Calculated properties

formula	space group	case	functional	remark	result
β-Si3N4	P63/m	silicon–vacancy defect pair (SiN–VN), N sites: CN = 3 to Si, d_avg = 1.74 Å, and CN = 3 to Si, d_avg = 1.74 Å, M = 0 μB (q = 0), 1 μB (q = -1), metastable at q = 0	HSE06 hybrid DFT	one charge is never the lowest (negative U); such barriers missed their lab check, and real ones can be far lower	electron capture barrier E_b (classical, CCD, initial charge state q = 0) 1.64 eV; Marcus activation energy for electron capture by the defect in charge state 0 1.57 eV; Marcus-theory energy barrier to hole capture, initial charge -1 1.56 eV
monoclinic Ga2O3	-	nitrogen in an interstitial position (N_i), μ_tot(q = +1) = 2 μB, μ_tot(q = 0) = 1 μB, q = +1 in a metastable atomic configuration	r2SCAN meta-GGA	the host also self-traps holes; from an extrapolated curve; such barriers missed their lab check, and real ones can be far lower	classical hole-capture energy barrier from the crossing of the configuration-coordinate curves, initial charge 0 0.01 eV
wurtzite GaN	P63mc	interstitial H, net spin 1 μB at charge 0 and 0 μB at charge -1	r2SCAN meta-GGA	one charge is never the lowest (negative U); from an extrapolated curve; such barriers missed their lab check, and real ones can be far lower	classical hole-capture energy barrier from the crossing of the configuration-coordinate curves, initial charge -1 0.28 eV
α-quartz SiO2	P3221	substitutional magnesium impurity at the silicon site (MgSi), total magnetic moment 1 μB for q = -1 and 0 μB for q = -2	DD-r2SCAN	such barriers missed their lab check, and real ones can be far lower	electron capture barrier E_b (classical, CCD, initial charge state q = -1) 2.35 eV; Marcus-theory energy barrier to hole capture, initial charge -2 1.65 eV
monoclinic HfO2	P21/c	vanadium (V, which isn't a vacancy) on Hf's site, net spin 2 μB at charge -1 and 3 μB at charge -2	HISS	such barriers missed their lab check, and real ones can be far lower	electron capture barrier E_b (classical, CCD, initial charge state q = -1) 0.01 eV; Marcus activation energy for electron capture by the defect in charge state -1 0.02 eV
alpha-Al2O3	-	carbon in an interstitial position (C_i), μ_tot(q = +2) = 0 μB, μ_tot(q = +1) = 1 μB, q = +2 in a metastable atomic configuration	HSE06 hybrid DFT	the same atoms are lower as another defect; one charge is never the lowest (negative U); from an extrapolated curve; such barriers missed their lab check, and real ones can be far lower	electron capture barrier E_b (classical, CCD, initial charge state q = +2) 0.07 eV
zinc-blende SiGe	F-43m	C on Si's site next to a vacancy of Si, an ordered alloy, net spin 1 μB at charge +1 and 0 μB at charge 0	DD-r2SCAN	the same atoms are lower as another defect; the spin is unsure; may be a broken-symmetry spin state; from an extrapolated curve; such barriers missed their lab check, and real ones can be far lower	classical hole-capture energy barrier from the crossing of the configuration-coordinate curves, initial charge 0 0.00 eV
Si2N2O	Cmc21	vacancy of N, net spin 1 μB at charge 0 and 0 μB at charge -1	HSE06 hybrid DFT	the same atoms are lower as another defect; such barriers missed their lab check, and real ones can be far lower	electron capture barrier E_b (classical, CCD, initial charge state q = 0) 0.70 eV; Marcus activation energy for electron capture by the defect in charge state 0 0.63 eV; classical hole-capture energy barrier from the crossing of the configuration-coordinate curves, initial charge -1 1.67 eV; Marcus-theory energy barrier to hole capture, initial charge -1 1.09 eV